Simulation summary

TASK predicts that missing O atom near the interface of amorphous HfO2 with amorphous Al2O3 (a-Al2O3 side, 4.1 Å from interface 1, site with 3 Al nearest neighbors) (remark: one site in one model; a metastable level in HSE06; not converged with the cell's size; the same calculation in HSE06 missed its lab check) has a thermodynamic transition level ε(+1/0) relative to the valence band maximum of amorphous HfO2 of 3.58 eV.

TASK predicts that near-interface N_O in an a-HfO2/a-SiO2 stack (a-HfO2 side, 1.3 Å from interface 1, site with 3 Hf nearest neighbors) (remark: one site in one model; a metastable level in HSE06; includes a wider rearrangement of the stack; not converged with the cell's size; the same calculation in HSE06 missed its lab check) has a thermodynamic transition level ε(+2/+1) relative to the valence band maximum of amorphous HfO2 of 1.92 eV and a thermodynamic transition level ε(+1/0) relative to the valence band maximum of amorphous HfO2 of 1.00 eV.